Calculated properties

Ta<sub>2</sub>SiC (space group P6<sub>3</sub>/mmc) was studied in r2SCAN, where its density of states at the Fermi energy equals 0.28 per eV per atom.

LaIrPdGe<sub>2</sub> (space group P4/nmm) was studied in r2SCAN, where its color coordinate L* equals 72, its color coordinate a* equals 9, its yellowness (b*) equals 8 and its chroma C* equals 12.

Within r2SCAN, La<sub>12</sub>CuIn<sub>3</sub> (space group P4/mmm) is found to have a ρλ product along the least favorable axis of 26.7 ×10⁻¹⁶ Ω m² and a transport spin polarization of -1 %.

Within r2SCAN, Y<sub>10</sub>RuAl<sub>3</sub> (space group P6<sub>3</sub>/mmc) is found to have a nearest-neighbour Y–Ru distance of 2.77 Å and a nearest-neighbour Y–Al distance of 3.05 Å.

BaSr2CaPt (space group P4/mmm) was studied in r2SCAN, where its net magnetic moment μ equals 0.06 μB per atom.

Within r2SCAN, Ca<sub>2</sub>IrO<sub>4</sub> (space group P-62m) is found to have an Ir 5d orbital occupancy per atom of 6.8, a centre of gravity of the occupied Ir 5d states with respect to the Fermi energy of -3.60 eV, an O 2p orbital occupancy per atom of 5.1 and a centre of gravity of the occupied O 2p states with respect to the Fermi energy of -4.03 eV.

Within r2SCAN, BaGa<sub>2</sub>AlSi (space group Imm2) is found to have a ΔH<sub>f</sub> of -0.37 eV atom⁻¹.

Ni<sub>2</sub>MnIrO<sub>8</sub> (space group Cmmm) was studied in r²SCAN+U, where its mean atoms-in-molecules (AIM) basin volume for Ni equals 7.9 Å3, its mean atoms-in-molecules (AIM) basin volume for Mn equals 6.6 Å3, its mean atoms-in-molecules (AIM) basin volume for Ir equals 10.5 Å3 and its mean atoms-in-molecules (AIM) basin volume for O equals 10.9 Å3.

Within r2SCAN, BaPtO2 (space group Cmcm) is found to have a conduction-band effective mass along c of 0.32 m_0, an electron effective mass along a of 0.65 m_0 and an electron m* (∥ b) of 1.8 m_0.

Within HSE06, Na<sub>2</sub>Ni(C<sub>5</sub>O<sub>5</sub>)<sub>2</sub>·6H<sub>2</sub>O (space group P-1) is found to have a maximum magnitude of the atomic-sphere moment μ(Ni) of 1.72 μ_B.

Within r2SCAN, Sc<sub>6</sub>BTe<sub>5</sub> (space group C2/m) is found to have a stiffness matrix element C<sub>44</sub> of 38.9 GPa, a stiffness matrix element C<sub>55</sub> of 42.8 GPa, a stiffness matrix element C<sub>66</sub> of 34.1 GPa, a stiffness matrix element C<sub>15</sub> of -4.2 GPa, a stiffness matrix element C<sub>25</sub> of 1.9 GPa and a stiffness matrix element C<sub>35</sub> of -0.3 GPa.

cobalt monophosphide (space group Pnma) was studied in r2SCAN, where its stiffness matrix element C<sub>44</sub> equals 109 GPa, its stiffness matrix element C<sub>55</sub> equals 143 GPa and its stiffness matrix element C<sub>66</sub> equals 121 GPa.